Calculated properties

When La3Ag3Sb4 (I-43d) is calculated with PET-OMat-S (machine-learned potential), the bulk modulus is 64 GPa. We ran GGA-PBEsol on MgCd2Sn2S5 (R-3m) (on the lattice of MgCd2Sn2Se5) and found that its bulk modulus is 41 GPa. When Sn4NiPd2 (C2/m, monoclinic) is calculated with MACE-MPA-0 (machine-learned potential), the bulk modulus is 72 GPa. When Al4NiCuRu2 (P4mm, tetragonal) is calculated with MACE-MPA-0 (machine-learned potential), the bulk modulus is 165 GPa. When W2V (P21/m, monoclinic) is calculated with PET-OMat-S (machine-learned potential), the bulk modulus is 255 GPa. When Al8Ge (I4/mmm, tetragonal) is calculated with HSE06, the bulk modulus is 79 GPa. When In5Ga2As2Sb5 (R3m, rhombohedral) is calculated with PET-OMat-S (machine-learned potential), the bulk modulus is 41 GPa. When Mn2PdGaN (P4/mmm, tetragonal) is calculated with PET-OMat-S (machine-learned potential) (remark: not the ground state), the bulk modulus is 87 GPa. We ran PET-OMat-S (machine-learned potential) on Mn2CoMgB (P4/mmm, tetragonal) and found that its bulk modulus is 106 GPa. We ran MACE-MPA-0 (machine-learned potential) on B2 HfNi and found that its bulk modulus is 139 GPa. When TiTe3Se (Ama2, orthorhombic) is calculated with GGA-PBEsol, the bulk modulus is 37 GPa. When ordered Ba0.5Sr0.5O (P4/mmm, tetragonal) is calculated with GGA-PBEsol, the bulk modulus is 84 GPa. We ran PET-MAD-S 1.6 (machine-learned potential) on Cs3H2F (Immm, orthorhombic) and found that its bulk modulus is 12 GPa. We ran r²SCAN on NiVSb (P63/mmc, hexagonal) (remark: doubtful) and found that its bulk modulus is 126 GPa. We ran GGA-PBEsol on Na2YSbO4 (P2/m) and found that its bulk modulus is 85 GPa. We ran r²SCAN on ZrPd5In (P4/mmm) and found that its bulk modulus is 145 GPa.